Computed values

| compound | space group | system | method | result |
|---|---|---|---|---|
| C3H5NSe2 | P-1 | - | rVV10 | hole effective mass m$_{h}$* harmonically averaged over directions 1.548 mₑ; G$_{VRH}$ 5.54 GPa; Young's modulus E in the Hill approximation 14.06 GPa; Poisson's ratio (Hill) 0.270 |
| PdCo3Ni4Ge4 | P3m1 | - | MACE-MPA-0 (machine-learned potential) | C44 34.07 GPa; Poisson's ratio (Hill) 0.393; polycrystalline P-wave velocity 4.105 km s⁻¹; S-wave velocity of the polycrystalline material 1.722 km s⁻¹; Debye characteristic temperature from elastic data 249.8 K |
| Fe2AsTe | P63/mmc | - | MACE-MPA-0 (machine-learned potential) | compression modulus 46 GPa |
| W5Mo4 | I4/mmm | +1.5% uniaxial strain along [110] | r2SCAN meta-GGA | mean ε$_{trans}$ -0.425 % |
| intermetallic Ru$_{2}$AgNiAl$_{4}$ | P4mm | - | r2SCAN meta-GGA | crystallographic density D$_{x}$ 7.252 g/cc; average nearest-neighbor distance 2.554 Å; lattice parameter a 2.987 Å; cell length c 12.24 Å; ⟨d⟩ from the Ag site to its 14 NNs 2.908 Å |
| C$_{4}$H$_{3}$BrN$_{2}$ | P2$_{1}$/c | - | rVV10 | CBM effective mass 4.16 mₑ |
| Sn$_{3}$Ge$_{2}$Si$_{7}$ | Cm | - | DFT (PBEsol) | theoretical energy gap 0.00 eV |
| monoclinic AlCl₂Ge₈H₁₉N₂ | P2₁, No. 4 | - | vdW-DF3-opt2 | CBM effective mass 1.44 mₑ |
| Pb$_{4}$SO$_{3}$ | P$\bar{4}$3m | fixed Ba$_{4}$SO$_{3}$ cell | HSE06 hybrid DFT | theoretical energy gap 0.80 eV |
| LaAu4Al3 | P4/mmm | on the lattice of LaAu4Ga3 | PET-OMAD-S (machine-learned potential) | G$_{VRH}$ 25.32 GPa; Young's modulus E in the Hill approximation 69.98 GPa; C11 135.0 GPa; C12 66.30 GPa; C13 83.75 GPa; C33 161.5 GPa |
| V4ZrS10 | P-3m1 | -2% biaxial strain in the (0001) plane | DFT-LDA | density of states within about 0.4 eV of the Fermi energy 0.653 states/eV per atom; spin polarization near the Fermi level 0.49 %; largest local spin magnetic moment μ$_{spin}$ 0.048 μ_B |
| CoNiW2P4 | P-3m1 | - | v2-sregTM | theoretical energy gap 0.00 eV |
| scandium palladium germanide (ScPd$_{6}$Ge$_{2}$) | P$\bar{6}$2m | - | HSE06 hybrid DFT | mean atomic volume 15.4 Å³/atom |
| Sr$_{2}$AsCl | R$\bar{3}$m | - | BEEF-vdW | CBM effective mass 0.29 mₑ |
| vanadium gallium boride (V$_{2}$GaB) | P6$_{3}$/mmc | - | PET-OMAD-S (machine-learned potential) | lowest optical phonon frequency at Γ (imaginary shown as negative) 97.54 cm^-1 |
| intermetallic Sc$_{4}$RuIr | I422 | P = 4 GPa | r2SCAN meta-GGA | lattice parameter a 6.295 Å; cell length c 5.838 Å; crystallographic density D$_{x}$ 6.793 g/cc; average nearest-neighbor distance 2.736 Å; ⟨d⟩ from the Ir site to its 10 NNs 2.773 Å |
| intermetallic Pd$_{5}$Al$_{3}$ | Cmmm | - | r2SCAN+rVV10 | theoretical energy gap 0.00 eV |
| hafnium germanide (Hf$_{2}$Ge) | I4/mcm | uniaxially strained by +3% along [110] | WC | mean atomic volume 19.2 Å³/atom |
| Pt$_{4}$SnSSe$_{9}$ | P3m1 | - | r2SCAN+rVV10 | heat of formation -0.46 eV/atom |
| CaPdO3 | P63/mmc | - | SCAN | hole effective mass m$_{h}$* harmonically averaged over directions 2.044 mₑ |
| C$_{6}$H$_{18}$Cr$_{2}$N$_{12}$ | R$\bar{3}$ | - | HSE06 hybrid DFT | largest local spin magnetic moment μ$_{spin}$ 2.732 μ_B |
| SnHf$_{3}$Se$_{3}$Te$_{5}$ | P3m1 | P = 3 GPa | r2SCAN+D3(BJ) | lattice parameter a 3.843 Å; cell length c 25.07 Å; crystallographic density D$_{x}$ 7.918 g/cc; average nearest-neighbor distance 2.763 Å; ⟨d⟩ from the Sn site to its 6 NNs 2.789 Å |
| GeSn8C | R3m | - | PET-OMAD-S (machine-learned potential) | compression modulus 47 GPa |
| Ti2CrSi6 | C222 | on the lattice of V2CrSi6 | r2SCAN meta-GGA | average nearest-neighbor distance 2.442 Å; ⟨d⟩ from the Ti site to its 10 NNs 2.552 Å |